Computed values

r²SCAN on HSE06 geometries run on AlN, strontium incorporated on the aluminum sublattice, charge 0, spin 1/2, about Cs symmetry, nucleus: Al with 4 N at 1.87 to 1.90 Å, 4.48 Å from the atom with the most spin, mean of 2 alike finished: ²⁷Al quadrupolar coupling constant = -2.68 MHz, Voronoi spin population of the atom = 0.005 electrons
DD-PBE0 on HSE06 geometries run on theta-Al₂O₃, gallium–fluorine defect pair (Ga_Al–F_O), charge 0, spin 1/2, on the Al site with 4 O at a mean 1.77 Å and the O site with 3 Al at a mean 1.83 Å, about Cs symmetry, nucleus: Al with 6 O at 1.82 to 2.02 Å, 3.25 Å from the atom with the most spin, mean of 2 alike (remark: this charge is never the stable one) finished: ²⁷Al quadrupolar coupling constant = -5.04 MHz, Voronoi spin population of the atom = 0.005 electrons